Simulation summary

When wurtzite GaN co-doped with Sr (12.5% of cation sites) and Ge (12.5% of cation sites) (relaxed lattice parameters and positions (zero stress), one Ga36Sr6Ge6N48 SQS, no configurational averaging) is calculated with LDA (remark: not checked against measurements), the basal-plane static dielectric constant at fixed strain is 11.41 and the static k value along c at fixed strain is 12.27.
We ran LDA on wurtzite-type Al0.75Sc0.25N with yttrium substituted on 8.33% of the cation sites ((0001) epitaxial film, -3% biaxial strain, alloy modeled by one Al32Sc12Y4N48 SQS) (remark: not checked against measurements) and found that its basal-plane static dielectric constant at fixed strain is 9.91 and its static k value along c at fixed strain is 12.26.
We ran r²SCAN+rVV10 on wurtzite-type GaN with antimony substituted on 25% of the cation sites (relaxed lattice parameters and positions (zero stress), one Ga36Sb12N48 SQS, no configurational averaging) (remark: not checked against measurements) and found that its basal-plane static dielectric constant at fixed strain is 21.72 and its static k value along c at fixed strain is 18.76.
When wurtzite Al0.75Sc0.25N with Ge on 6.25% of the cation sites and compensating vacancies on 2.08% of the cation sites (stress-free, one quasi-random Al32Sc12Ge3N48 cell) is calculated with r²SCAN, the basal-plane static dielectric constant at fixed strain is 9.35 and the static k value along c at fixed strain is 12.20.
We ran r²SCAN on wurtzite-type GaN with indium substituted on 16.7% of the cation sites ((0001) epitaxial film, -2% biaxial strain, alloy modeled by one Ga40In8N48 SQS) (remark: not checked against measurements) and found that its basal-plane static dielectric constant at fixed strain is 9.63 and its static k value along c at fixed strain is 11.03.
When w-AlN with 8.33% B on the cation sublattice, ordered as complete columns parallel to c (fully relaxed Al44B4N48 supercell) is calculated with HSE06, the basal-plane static dielectric constant at fixed strain is 8.03 and the static k value along c at fixed strain is 9.38.
When wurtzite GaN with Mg on 16.7% of the cation sites and Zr on 16.7% of the cation sites ((0001) film at +2% biaxial strain, one quasi-random Ga32Mg8Zr8N48 cell) is calculated with LDA (remark: not checked against measurements), the basal-plane static dielectric constant at fixed strain is 11.52 and the static k value along c at fixed strain is 15.79.
We ran r²SCAN+rVV10 on wurtzite GaN with Gd on 33.3% of the cation sites ((0001) film at 0% biaxial strain, one quasi-random Ga32Gd16N48 cell) (remark: not checked against measurements) and found that its basal-plane static dielectric constant at fixed strain is 11.98 and its static k value along c at fixed strain is 15.00.
We ran LDA on wurtzite-type Al0.75Sc0.25N with gallium substituted on 8.33% of the cation sites ((0001) epitaxial film, -1% biaxial strain, alloy modeled by one Al32Sc12Ga4N48 SQS) (remark: not checked against measurements) and found that its basal-plane static dielectric constant at fixed strain is 9.43 and its static k value along c at fixed strain is 11.91.
We ran r²SCAN+rVV10 on wurtzite AlN alloyed with In at 25% of cation sites, where In-containing and In-free basal cation planes alternate (fully relaxed Al36In12N48 supercell) and found that its basal-plane static dielectric constant at fixed strain is 8.82 and its static k value along c at fixed strain is 9.74.
When wurtzite AlN co-doped with Zn (8.33% of cation sites) and Ti (8.33% of cation sites) ((0001) epitaxial film, -2% biaxial strain, alloy modeled by one Al40Zn4Ti4N48 SQS) is calculated with r²SCAN (remark: not checked against measurements), the basal-plane static dielectric constant at fixed strain is 8.48 and the static k value along c at fixed strain is 10.76.
When wurtzite-type Al0.67Sc0.33N with lanthanum substituted on 16.7% of the cation sites ((0001) epitaxial film, 0% biaxial strain, alloy modeled by one Al24Sc16La8N48 SQS) is calculated with LDA (remark: not checked against measurements), the basal-plane static dielectric constant at fixed strain is 14.16 and the static k value along c at fixed strain is 17.50.
When wurtzite-type Al0.67Sc0.33N with gallium substituted on 16.7% of the cation sites ((0001) epitaxial film, +2% biaxial strain, alloy modeled by one Al24Sc16Ga8N48 SQS) is calculated with PBEsol (remark: not checked against measurements), the basal-plane static dielectric constant at fixed strain is 10.66 and the static k value along c at fixed strain is 16.26.
We ran PBEsol on wurtzite AlN with Lu on 33.3% of the cation sites ((0001) film at -2% biaxial strain, one quasi-random Al32Lu16N48 cell) (remark: not checked against measurements) and found that its basal-plane static dielectric constant at fixed strain is 9.67 and its static k value along c at fixed strain is 11.78.
We ran HSE06 on wurtzite-type ZnO with strontium substituted on 4.17% of the cation sites (relaxed lattice parameters and positions (zero stress), one Zn46Sr2O48 SQS, no configurational averaging) (remark: not checked against measurements) and found that its basal-plane static dielectric constant at fixed strain is 8.22 and its static k value along c at fixed strain is 9.22.
When wurtzite-type Al0.67Sc0.33N with boron substituted on 16.7% of the cation sites ((0001) epitaxial film, 0% biaxial strain, alloy modeled by one Al24Sc16B8N48 SQS) is calculated with LDA (remark: not checked against measurements), the basal-plane static dielectric constant at fixed strain is 11.52 and the static k value along c at fixed strain is 17.74.
We ran LDA on wurtzite Al0.67Sc0.33N with germanium substituted on 12.5% of cation sites and a compensating cation-vacancy concentration of 4.17% of cation sites (relaxed lattice parameters and positions (zero stress), one Al24Sc16Ge6N48 SQS, no configurational averaging) and found that its basal-plane static dielectric constant at fixed strain is 10.34 and its static k value along c at fixed strain is 13.91.
When wurtzite-type ZnO with calcium substituted on 25% of the cation sites ((0001) epitaxial film, 0% biaxial strain, alloy modeled by one Zn36Ca12O48 SQS) is calculated with r²SCAN (remark: not checked against measurements), the basal-plane static dielectric constant at fixed strain is 8.42 and the static k value along c at fixed strain is 10.42.
We ran PBEsol on wurtzite-type AlN with boron substituted on 2.08% of the cation sites (relaxed lattice parameters and positions (zero stress), one Al47BN48 SQS, no configurational averaging) and found that its basal-plane static dielectric constant at fixed strain is 8.35 and its static k value along c at fixed strain is 9.87.
When wurtzite-type GaN with lutetium substituted on 8.33% of the cation sites (relaxed lattice parameters and positions (zero stress), one Ga44Lu4N48 SQS, no configurational averaging) is calculated with LDA (remark: not checked against measurements), the basal-plane static dielectric constant at fixed strain is 10.01 and the static k value along c at fixed strain is 11.28.
We ran LDA on wurtzite Al0.75Sc0.25N with 6.25% Ca on the cation sublattice compensated by V_N on 2.08% of N sites (relaxed lattice parameters and positions (zero stress), one Al33Sc12Ca3N47 SQS, no configurational averaging) and found that its basal-plane static dielectric constant at fixed strain is 10.20 and its static k value along c at fixed strain is 14.81.
When wurtzite-type AlN with dysprosium substituted on 25% of the cation sites (relaxed lattice parameters and positions (zero stress), one Al36Dy12N48 SQS, no configurational averaging) is calculated with r²SCAN, the basal-plane static dielectric constant at fixed strain is 9.79 and the static k value along c at fixed strain is 12.28.
When wurtzite GaN with compensating vacancies on 2.08% of the cation sites and compensating vacancies on 2.08% of the N sites (stress-free, Ga47N47 cell) is calculated with r²SCAN+rVV10, the basal-plane static dielectric constant at fixed strain is 9.83 and the static k value along c at fixed strain is 10.95.
We ran r²SCAN+rVV10 on wurtzite AlN with Ca on 8.33% of the cation sites and Zr on 8.33% of the cation sites ((0001) film at +1% biaxial strain, one quasi-random Al40Ca4Zr4N48 cell) (remark: not checked against measurements) and found that its basal-plane static dielectric constant at fixed strain is 9.17 and its static k value along c at fixed strain is 11.61.